{"compound": "Ba₆Au₅Bi", "space_group": "Immm", "method": "r2SCAN", "6p orbital population per Bi atom (occupied states)": 4.8, "barycentre of the filled part of the Bi 6p band referenced to the Fermi energy [eV]": -1.74}